Calculated properties

With r2SCAN+U, we obtain for monoclinic MnIn2F8 in C2/m, No. 12 a largest magnetic moment from the spin density integrated over an atomic sphere of 4.15 μ_B. With DFT (r2SCAN), we obtain for hexagonal MgFe6Ge6 in P6/mmm, No. 191 a modulus of elasticity in shear of 74.4 GPa, a Young's modulus (Y) of 187 GPa, a Poisson's ratio ν of 0.25, a volumetric mass density of 7.34 g/cm3, an inverse volume compressibility of 126 GPa and a universal elastic anisotropy index of 0.46. Experiment gives it a density of 7.3 g/cm³. With hybrid DFT (HSE06), we obtain for monoclinic Mn2FeTa6O18 in C2/m, No. 12 a calculated band-gap energy of 2.68 eV. With DFT (r2SCAN), we obtain for La3Co7C2 in R-3m a mean atoms-in-molecules (AIM) basin volume for La of 18.9 Å3, a mean atoms-in-molecules (AIM) basin volume for Co of 12.7 Å3 and a mean atoms-in-molecules (AIM) basin volume for C of 8.5 Å3.